DFT results

LAK on r2SCAN geometries run on amorphous ternary oxide containing gallium and zinc in a mole ratio of 2 to 1, Ga atom (bonded to 4 O; to 5 O without the defect; 1.85 Å from the defect) at an O vacancy (charge 0; the missing O was bonded to 2 Ga and 2 Zn; nearest metals Zn at 1.6 Å, Zn at 1.6 Å, Ga at 1.9 Å, Ga at 2.5 Å and Ga at 3.5 Å) (remark: such values missed their lab check; a learned potential made the glass) finished: C_Q(⁷¹Ga) = -27.5 MHz
r2SCAN run on non-crystalline In–Ga–Zn oxide with [In]:[Ga]:[Zn] = 1:2:1, In atom (neighbours O at 2.06, 2.08, 2.10 and 2.10 Å; nearest metal Ga at 3.19 Å; 3.4 Å from the defect) at interstitial H (charge +1; as a hydroxyl; nearest metals Ga at 2.4 Å, Zn at 2.6 Å, Ga at 2.7 Å, Ga at 3.3 Å and In at 3.4 Å) (remark: such values missed their lab check, which had only other elements; a learned potential made the glass) finished: ¹¹⁵In quadrupolar coupling constant C_Q = 187 MHz, quadrupole asymmetry parameter η = 0.82